r2SCAN+SOC predicts that the (110) surface plane of triclinic RbSnCl2I (#2) (4.6 Å thick layer) (remark: doubtful: it includes the strain energy of another functional's geometry) has a surface formation energy of 0.08 J/m2.
AM05 gives an Ir-on-W substitution (IrW) in tetragonal W2B (#140) (1 out of 16) (remark: doubtful: it includes the strain energy of another functional's geometry) a ΔE_sub of 0.30 eV.
Experiment gives Pd (fcc, Fm-3m) a mean surface energy of 2.1 J/m². MACE-MPA-0 (machine-learned potential) gives the (111) surface plane of cubic Pd (#225) (13.4 Å thick layer) a surface formation energy of 1.35 J/m2.
r²SCAN gives a neutral vacancy on the Cu sublattice (VCu) in rhombohedral Rb2KCu3As2 (#166) (simulation box of 32 atoms) a total magnetization of the cell of 1 Bohr magnetons and a maximum local spin moment of 0.134 Bohr magnetons.